Simulation summary

silicon vacancy near the interface of pseudomorphic silicon on Si0.75Ge0.25(001), 2.1 Å into the Si0.75Ge0.25 from interface 1, at a site bonded to 4 Si
functional: TASK
remark: one site in one model; a nearby site is lower; a lower state of another sort isn't counted; the same calculation in HSE06 missed its lab check
Fermi level position above the Si0.75Ge0.25 VBM where the stable charge state changes between 0 and -1: 0.40 eV
Fermi level position above the Si0.75Ge0.25 VBM where the stable charge state changes between -1 and -2: 0.44 eV

aminated monoclinic HfO2(001), with 3.8 bridging NH2 and 3.8 bridging OH per nm², then modified (added HF: 0.9 per nm²), recoil ejection of Hf(NH3) from the surface, kick along the outward normal to the group Hf(NH3) as a whole, which has 5 Hf-O and 1 Hf-F bonds to the surface and whose Hf lies 2.72 Å below the highest atom, 1.06 nm² cell at 0 K
functional: r²SCAN molecular dynamics
remark: not checked against measurements; may be off, as the trajectory didn't conserve energy well
outward E_kin of HfFO(OH) after escape (estimate for 19.27 eV recoil): 0.44 eV

In dangling bond (back-bonded to two P and one O) near the HfO2/In-terminated InP(001) interface, 1.0 Å into the InP from interface 2, the lower cation-terminated (001) face of InP against HfO2
functional: HISS
remark: one site in one model; one charge is only metastable; the carrier is trapped on other atoms nearby; the same calculation in HSE06 failed its lab check on Si and SiC
Fermi level position above the InP VBM where the stable charge state changes between +1 and -1: 2.03 eV

SiH2CH3 adsorbed at 2.4 (CH3)3CN nm⁻² precoverage on the Si-terminated tetragonal MoSi2(112) surface, 1.65 nm² cell
functional: r²SCAN+rVV10//rev-vdW-DF2
remark: the same calculation in rev-vdW-DF2 missed its lab check on clean surfaces; the clean surface's cell may differ in width
E_ads − E_ads(clean surface), positive if weaker: 0.55 eV

hexagonal gallium nitride, gallium vacancy adjacent to a fluorine interstitial, net spin 0 μB at charge -2 and 1 μB at charge -3
functional: DD-r²SCAN
remark: one charge is never the lowest (negative U)
total mass-weighted distortion ΔQ (-2/-3): 6.55 amu^½ Å
ΔR_max between charge states -2 and -3: 1.29 Å

nickel monoaluminide [Pm-3m, No. 221], C atoms randomly occupying interstitial sites, 11.8 per 100 lattice sites, begun on the site that a DFT search chose
functional: LDA on PBEsol geometries
remark: the interstitials may not be on their most stable site; many interstitials left their starting site; many defects may have changed form on relaxing; a cell changed shape, which a film might not allow; not fully relaxed
ΔE per interstitial, started instead from the MLIP-selected site: 0.03 eV

GaAlAs2 (P-4m2) with Be on 3.12% of the Al sites (3.4×10²⁰ cm⁻³), ordered alloy, periodic array of neutral dopants, at the undoped r2SCAN lattice, no spin-orbit coupling
functional: TASK on r²SCAN geometries
remark: the same calculation in HSE06 missed its lab check
optical effective mass m*_opt (undoped host, rigid bands, same hole concentration): 0.464 m_0
unscreened plasma energy of the undoped host in the rigid-band approximation at the same hole concentration: 1.01 eV

zinc-blende gallium arsenide, substitutional sulfur impurity at the arsenic site adjacent to the gallium vacancy, charge -2, C3v symmetry, local vibrational mode: the only one, 2-fold degenerate
functional: r²SCAN
remark: may lie within the host's longitudinal optical band
ν_harm: 298 1/cm
harmonic wavenumber for a supercell of 64 lattice sites with single-k-point sampling: 300 1/cm
harmonic LVM frequency with the defect's S as S-34 instead of S-32: 292 1/cm